First-principles data

DFT-r2SCAN gives Ca3LaRh8 (R3m) a CIELAB lightness of 85, an a* of 3, a b* (CIELAB color) of 11 and a C*ab of 11.
DFT-r2SCAN gives Sc3Ru2Ge3 (Cmcm) a CIELAB lightness of 73, an a* of -3, a b* (CIELAB color) of -1 and a C*ab of 3.